First-principles data

At the HSE06 level, delafossite AgAlO₂ (R3̄m) shows a computed minimum direct band gap of 4.15 eV.
According to r²SCAN, MgBe₂As₂(101̄1) (P3̄m1) has a γ_surf of 0.5 J/m².
At the r2SCAN's bands fitted to HSE06's (with spin-orbit coupling) level, Cd2ZnSe2S (Cmc21) shows a HSE06+SOC band gap of the bands used of 1.94 eV.
At the r²SCAN level, CuNi₂Mn₃(PO₄)₆ (R3) shows a mean atomic volume of 11 Å3/atom.
At the Boltzmann equation in r2SCAN+rVV10 level, SnTe2 (P-3m1) (remark: without scattering by electrons; metallic, and in good metals electrons carry most of the heat; the lattice part leaves out scattering by electrons, so may be too high) shows an anisotropy factor κ_lat(max)/κ_lat(min) at T = 300 K from the BTE with the r2SCAN meta-GGA of 4.68, a lattice thermal conductivity along the least conductive direction at 300 K (BTE, r2SCAN) of 0.72 W m⁻¹ K⁻¹ and a lattice thermal conductivity (κxx + κyy + κzz)/3 at 300 K (r2SCAN, BTE) of 2.48 W m⁻¹ K⁻¹.
At the r²SCAN level, MgIrO₄ (Cmmm) shows a mean atomic volume of 11 Å3/atom.
At the r²SCAN level, Y₆UO₁₂ (R3̄) shows a K0 of 147 GPa.
According to HSE06, Y₂Cu₂Se (R3̄m) has a mean atomic volume of 21 Å3/atom.
According to HSE06, Cu2ZnInGaSe5 (C2221) has a computed band gap of 1.3 eV.
At the r²SCAN level, La₄AgTe₃ (Pm3̄m) shows a mean atomic volume of 34 Å3/atom.
According to r²SCAN, Mn₆Fe₂Co (Amm2) has a mean atomic volume of 13 Å3/atom.
At the r²SCAN level, Al₄TiO₈ (C2/m) shows a formation enthalpy of -3.3 eV per atom.
At the r2SCAN, intrinsic part, bands filled at 300 K level, MgGe2Sb2 (Cmcm) shows a spin Hall conductivity (r2SCAN) of 80 ħ/e S/cm.
According to strained cells' stresses (r2SCAN+rVV10), Ba₃CeSe₇ (Imm2) has a longitudinal modulus used as AMSET input of 69 GPa.
According to rev-vdW-DF2, HoAlGe (Cmcm) has a formation enthalpy of -0.7 eV per atom.
According to r2SCAN+rVV10, Nb₄SiC₃(101̄2) (P6₃/mmc) has a γ_surf of 2.5 J/m².
At the r²SCAN level, Ag₂SiSe₃(001) (P2₁/c) shows a γ_surf of 0.2 J/m².
According to G₀W₀@r2SCAN (with r2SCAN's spin-orbit coupling added), AgZn₂GaSe₄ (Cm) has a computed Eg^dir (G0W0+SOC) of 1.06 eV and a computed Eg,dir − Eg (G0W0+SOC) of 0.00 eV.
According to r²SCAN, Heusler Ni₂ZrIn has a mean atomic volume of 15 Å3/atom.
According to r²SCAN, AcIr2Ge2 (P4/nmm) has a formation enthalpy of -0.8 eV per atom.
At the r²SCAN level, D022 TaAl3 (I4/mmm) shows an rms group velocity of electrons at the Fermi energy of 3.47 10⁵ m/s, an ωp (E ∥ a) of 1.88 eV, an ωp,b of 1.88 eV and a Drude plasma frequency for E ∥ c of 1.95 eV.
According to revTPSS, Sc4CoNi2 (I4/mmm) (remark: the magnetic order is undecided) has a net spin moment of 0.0 μB/atom.
According to r2SCAN+rVV10, LiBeAs (P4/nmm) has a net spin moment of 0.0 μB/atom.
At the r²SCAN level, InAsO₃ (Pnma) shows a formation enthalpy of -1.5 eV per atom.